Calculated properties

1. GaAl2BAs4 (space group P3m1): rev-vdW-DF2 theoretical band gap 0.0 eV
2. CaCsP (space group No. 129), at a pressure of 8 GPa: PBE0 theoretical band gap 3.3 eV
3. W3Ge5As (space group No. 5): HSE06 theoretical band gap 0.0 eV
4. 4H-silicon carbide (space group No. 186): r²SCAN theoretical band gap 2.6 eV; vs measured: band gap = 3.26 eV (4H, indirect)
5. TaAlCa2O6 (space group No. 225): GGA-PBEsol theoretical band gap 3.6 eV
6. Sr3Mg3N2Sb2 (space group Fmmm): HSE06 theoretical band gap 0.0 eV
7. La2Na2SSe3 (space group No. 156): evGW0@r²SCAN theoretical band gap 3.3 eV
8. Hg2PbS3 (space group No. 9), same cell size and shape as CdHg2S3: PBE0 (remark: doubtful: a control may not isolate what it is meant to, or may not be quite as described) theoretical band gap 2.8 eV
9. FeKF6 (space group No. 166): evGW0@r²SCAN theoretical band gap 6.8 eV
10. Nb6NiGa (space group Pm-3): HSE06 theoretical band gap 0.0 eV
11. YAcRb2S4 (space group No. 10): TPSSh theoretical band gap 3.3 eV
12. fluorite-type Sn2Pt, +2.4% isotropic strain within the (110) plane: SCAN theoretical band gap 0.0 eV